1. MgAl2CGe (P3m1), under an applied pressure of 6 GPa: r2SCAN computed VBM–CBM gap 0.00 eV
2. Y4Ti3SnO14 (R-3m), +3% shear, axes [1-100] and [11-20]: GLLB-SC computed VBM–CBM gap 5.29 eV
3. copper dialuminide (P-3m1): revPBE computed VBM–CBM gap 0.00 eV; vs observed: CuAl2 (CuAl2 type, I4/mcm): band gap 0 eV (a metal, no gap)
4. sodium metagermanate (Cmc2_1), +3% isotropic strain within the (001) plane: PBEsol computed VBM–CBM gap 2.94 eV
5. Fe2CoPd2Ni (Amm2), +3% uniaxial strain along [010]: PBEsol computed VBM–CBM gap 0.00 eV
6. IrPtAl2 (P4/mmm): RPBE computed VBM–CBM gap 0.00 eV
7. wurtzite lithium chloride, +3% shear, axes [0001] and [11-20]: HSE06@PBE computed VBM–CBM gap 7.28 eV; vs observed: unstrained LiCl (NaCl structure, Fm-3m): band gap 9.5 eV (approximate value)
8. La4Y2O9 (C2/m), -2.25% isotropic strain within the (001) plane: PBE computed VBM–CBM gap 3.70 eV